{"compound": "HfRhCuZn(110) surface", "space_group": "F-43m, #216", "system": "6.6 Å film", "method": "HSE06 hybrid DFT", "vacuum work function [eV]": 4.20}
{"compound": "manganese aluminum (MnAl)", "space_group": "Pm-3m, #221", "system": "(110) surface plane, 18.5 Å film", "method": "HSE06 hybrid DFT", "remark": "doubtful: it includes the strain energy of another functional's geometry", "surface formation energy [J/m2]": 1.08}
{"compound": "PbFe2SnO6(010) surface", "space_group": "Pmn2_1, #31", "system": "11.0 Å film", "method": "HSE06 hybrid DFT", "remark": "not the ground state; doubtful", "theoretical E_gap [eV]": 1.98}
{"compound": "MgV2Se4", "space_group": "C2/m", "system": "(010) surface, 8.5 Å film", "method": "GGA-PBEsol", "vacuum work function [eV]": 4.73}
{"compound": "YPd6Zn5", "space_group": "Cmmm, #65", "method": "SOGGA", "DOS within ~0.4 eV of EF [states/eV per atom]": 0.302}
{"compound": "PtSSe", "space_group": "R-3m, #166", "system": "substitutional Rh impurity at the Pt site, 1 in 8", "method": "HSE06+D3(BJ)", "remark": "doubtful: it includes the strain energy of another functional's geometry", "energy of substitution [eV]": -0.43}
{"compound": "Ti2RhPtAg2Al2", "space_group": "P-4m2, #115", "method": "r2SCAN+SOC", "volume per atom [A^3/atom]": 15.4}
{"compound": "Cu2SiTe3(100) surface", "space_group": "Imm2, #44", "system": "6.3 Å film", "method": "vdW-DF3-opt1", "remark": "doubtful: it includes the strain energy of another functional's geometry", "surface formation energy [J/m2]": 0.43}
{"compound": "BiSbS2I2", "space_group": "Pmn2_1, #31", "system": "two-dimensional crystal, 1 layer", "method": "rev-vdW-DF2", "remark": "doubtful: the k-points may have missed a band edge, or a crossing of bands", "ionization potential [eV]": 5.77}
{"compound": "RbK2V3Cl18", "space_group": "Imm2, #44", "method": "GGA-PBEsol", "remark": "doubtful", "orientationally averaged effective hole mass (harmonic average) [m_0]": 1.571}
{"compound": "Au2ZnGa2", "space_group": "P6_3/mmc, #194", "method": "r2SCAN meta-GGA", "DOS within ~0.4 eV of EF [states/eV per atom]": 0.344}
{"compound": "Mg4SiGe3P2As6", "space_group": "P1", "method": "B1WC", "remark": "doubtful: it includes the strain energy of another functional's geometry", "Mg2Si2PAs3–Mg2Ge2PAs3 mixing energy (C2 endmembers as reference) [meV per atom]": 0.241}
{"compound": "copper germanium telluride (Cu2GeTe3)", "space_group": "P1, #1", "system": "neutral Te on the Ge site (site 3 of 4), 24-atom cell, from the pure elements", "method": "HSE06 hybrid DFT", "remark": "doubtful: it includes the strain energy of another functional's geometry", "formation enthalpy [eV]": 1.65}
{"compound": "Sc4InAlN6", "space_group": "P3m1, #156", "system": "substitutional C impurity at the N site (site 1 of 6), 1 in 24", "method": "HSE06 hybrid DFT", "remark": "doubtful: a missing or small moment may come from starting with too little spin, or none", "total spin magnetic moment of the cell [μB]": 0.000, "largest single-site spin moment (m_max) [μB]": 0.000}
{"compound": "Mn2Ga2Sn", "system": "(0001)-oriented film, about 15 Å thick (on the ordered crystal's own axes), with Pb for the outermost Ga", "method": "rev-vdW-DF2", "net magnetization [Bohr magnetons per atom]": 0.95}
{"compound": "Mg2In3", "space_group": "R-3m", "system": "neutral In vacancy (next to 6 In and 6 Mg), 35-atom cell", "method": "GGA-PBEsol", "remark": "doubtful: it relaxed to a cell whose proportions differ from the given one's by over 8%", "DOS within ~0.4 eV of EF [states/eV per atom]": 0.404}
{"compound": "InAl7As8", "space_group": "Pmm2, #25", "system": "neutral As monovacancy (site 5 of 6), 32-atom cell", "method": "DFT-LDA", "remark": "doubtful: the moment doesn't fit the electron count, so bands are partly filled on this k-mesh", "theoretical widest gap in the density of states around EF [eV]": 0.443, "theoretical HOMO-LUMO gap [eV]": 0.000}
{"compound": "Y2CoIn2", "space_group": "C2/m, #12", "method": "GGA-PBEsol", "crystallographic density Dx [g/cc]": 6.859, "average distance from each atom to its closest neighbor [angstrom]": 2.689, "unit cell dimension a [angstrom]": 11.53, "unit cell dimension b [angstrom]": 3.637, "length of lattice vector c [angstrom]": 11.49, "lattice angle β of the conventional cell [degrees]": 110.3}
{"compound": "La2CuZn4Al3", "space_group": "P-4m2, #115", "method": "r2SCAN+SOC", "DOS within ~0.4 eV of EF [states/eV per atom]": 0.455}
{"compound": "InSb3S2Te4", "space_group": "Pm, #6", "method": "PBEsol+D3", "theoretical E_gap [eV]": 0.26}
{"compound": "Co4InO8", "space_group": "F-43m", "system": "(001) surface, 8.1 Å film", "method": "GGA-PBEsol", "net magnetization [Bohr magnetons per atom]": 0.08}
{"compound": "GaAl2C", "space_group": "P63/mmc", "method": "r2SCAN meta-GGA", "DOS within ~0.4 eV of EF [states/eV per atom]": 0.218}
{"compound": "Al2PAs(100) surface", "space_group": "Pmn2_1, #31", "system": "5.9 Å film", "method": "GGA-PBEsol", "surface formation energy [J/m2]": 0.86}
{"compound": "Y2Ag2Te3S", "space_group": "Cm", "method": "rSCAN", "YAgS2–YAgTe2 mixing energy (P-421m endmembers as reference) [meV per atom]": 17.16}
{"compound": "Ta2NbWC4", "space_group": "R3m, #160", "method": "GGA-PBEsol", "K0 [GPa]": 349}
{"compound": "Na3VBr6", "space_group": "C2, #5", "method": "r2SCAN+D3(BJ)-ATM", "largest single-site spin moment (m_max) [μB]": 1.922}
{"compound": "Pt9Pd2Sb", "space_group": "P4/mmm, #123", "system": "neutral Pd on the Pt site (site 4 of 4), 24-atom cell", "method": "r2SCAN meta-GGA", "DOS within ~0.4 eV of EF [states/eV per atom]": 1.130}
{"compound": "Cs2PdTeO6(11-20) surface", "space_group": "P-3m1, #164", "system": "6.4 Å film", "method": "vdW-DF2", "electron affinity [eV]": 3.72}
{"compound": "Ba3AgSb2O9", "space_group": "P-3m1", "system": "neutral Ag-on-Sb antisite, 45-atom cell", "method": "GGA-PBEsol", "remark": "doubtful: a missing or small moment may come from starting with too little spin, or none", "DOS within ~0.4 eV of EF [states/eV per atom]": 0.218}
{"compound": "LaYRuCu(110) surface", "space_group": "F-43m, #216", "system": "9.8 Å film", "method": "vdW-DF3-opt1", "remark": "doubtful: it includes the strain energy of another functional's geometry", "surface formation energy [J/m2]": 1.11}
{"compound": "H4MnO2Cl2", "space_group": "C2/m, #12", "method": "r2SCAN+D3(BJ)", "remark": "not the ground state", "largest single-site spin moment (m_max) [μB]": 4.548}
{"compound": "Hf5Si4", "space_group": "P-31m, #162", "system": "neutral Hf monovacancy (8-fold site), 54-atom cell", "method": "r2SCAN meta-GGA", "avg. 1NN radial relaxation around the defect (+ outward, − inward) [angstrom]": -0.006, "maximum host-atom displacement Δr_max [angstrom]": 0.178}